glassy InGaZnO4, O atom (bonded to 2 In and 1 Zn at 2.04 to 2.10 Å), pristine structure from quench run 5 | r2SCAN with semicore states (remark: such values missed their lab check; a learned potential made the glass) | ¹⁷O quadrupolar coupling constant C_Q 3.81 MHz